First-principles data

An O atom (bonded to 3 In and 1 Zn; 3.04 Å from the defect) at an O vacancy holding two H (charge 0; as two H on metals; the missing O was bonded to 2 In and 2 Zn; nearest metals In at 2.2 Å, In at 2.2 Å, Zn at 2.4 Å, Zn at 3.1 Å and Zn at 3.1 Å) in non-crystalline In–Ga–Zn oxide with [In]:[Ga]:[Zn] = 2:1:3 was studied in r²SCAN (remark: such values missed their lab check; a learned potential made the glass), where its NQCC C_Q for ¹⁷O equals 2.19 MHz and its EFG asymmetry parameter η equals 0.61.
An O atom (bonded to 3 In and 1 Zn; 2.83 Å from the defect) at an O vacancy with one H 2.8 Å away (charge -1; as H on metal; the missing O was bonded to 3 In; the metals nearest to the vacant site are In at 1.5 Å, In at 1.9 Å, In at 2.3 Å, In at 2.8 Å and In at 3.4 Å) in a-InZnO (In:Zn = 5:1) was studied in LAK on r2SCAN geometries (remark: such values missed their lab check; a learned potential made the glass; metals trap two of the electrons, and in HSE06 such forms are almost never as stable as charge +1), where its NQCC C_Q for ¹⁷O equals -2.05 MHz.
Within r²SCAN, an O atom (bonded to 1 Ga and 3 Zn; 3.08 Å from the defect) at interstitial H (charge -1; as a hydroxyl; nearest metals Ga at 2.5 Å, Ga at 2.5 Å, Ga at 2.5 Å, Zn at 2.6 Å and Ga at 3.2 Å) in amorphous Ga-Zn oxide (Ga:Zn = 5:1) (remark: such values missed their lab check; a learned potential made the glass; metals trap two of the electrons) is found to have a NQCC C_Q for ¹⁷O of -2.45 MHz and an EFG asymmetry parameter η of 0.80.
An O atom (bonded to 3 In at 2.06 to 2.15 Å) in non-crystalline In–Ga–Zn oxide with [In]:[Ga]:[Zn] = 3:2:1 (defect-free, quenched sample 8) was studied in r2SCAN with semicore states (remark: such values missed their lab check; a learned potential made the glass), where its NQCC C_Q for ¹⁷O equals -4.41 MHz.